Calculated properties

HSE06-D3(BJ)//r2SCAN+rVV10 run on OH-terminated α-cristobalite SiO₂(101) with 4.9 OH nm⁻² as single silanols, reaction In-O-H* + TiCl4 → In-O-TiCl3* + HCl (next cycle's ligand exchange; following O-H* + InMe3 → O-InMe2* + CH4 and then O-InMe2* + H2O → O-InMe(OH)* + CH4 and then O-InMe(OH)* + H2O → O-In(OH)2* + CH4; the grafted In is bonded to one O and one OH of the surface), in-plane supercell area of 1.63 nm² (remark: other bonds change too; the starting surface has a lower form) finished: calculated thin-slab band gap including surface states at the transition state = 3.98 eV, calculated gap between the highest occupied and lowest unoccupied levels of the reacted thin slab (surface states included, any gaseous product removed) = 5.41 eV, vacuum-referenced highest occupied level of the reacted slab once any volatile product has desorbed = -9.14 eV, vacuum-referenced LUMO level of the slab after the step and desorption of any gaseous product = -3.74 eV
HSE06-D3(BJ)//r2SCAN+rVV10 run on clean Si(111)-(2×2) adatom reconstruction, reaction SiF4(g) → SiF3* + F* (dissociative adsorption; SiF3 goes to the Si rest atom and F to the Si adatom) at an adatom and the nearest rest atom (bare Si and bare Si), in-plane supercell area of 1.54 nm² (remark: its k-points omit Γ, so the gap may be too wide) finished: calculated thin-slab band gap with surface states for the starting surface = 1.11 eV, energy of the slab's highest occupied state with respect to vacuum prior to reaction = -5.26 eV, slab LUMO energy relative to vacuum before the reaction step = -4.16 eV, calculated thin-slab band gap including surface states at the transition state = 1.08 eV, calculated final-state thin-slab band gap (products adsorbed, surface states included) = 1.02 eV
HSE06-D3(BJ)//r2SCAN+rVV10 run on a-Si₃N₄ with 4.3 NH₂/nm² and 4.3 NH/nm², etch step (*N)3Si(OH) + H2O(g) → (*N)2Si(OH)2 + *NH (H2O breaking the Si-N back bond), at the silicon atom that originally has one 1.65 Å Si-O bond and 1.73, 1.78 and 1.79 Å Si-N bonds, losing the 1.79 Å bond, 1.16 nm² per cell (remark: one patch of a glass that a learned potential made; one site of one small amorphous model; the surface is metastable, as it has a lower form) finished: calculated electronic band gap of the thin slab prior to the step, with surface states included = 4.40 eV, energy of the highest occupied state of the initial slab, referenced to vacuum = -5.23 eV, lowest unoccupied level of the slab relative to the vacuum level before reaction = -0.84 eV, calculated band gap of the thin slab at the transition state, including surface states = 4.54 eV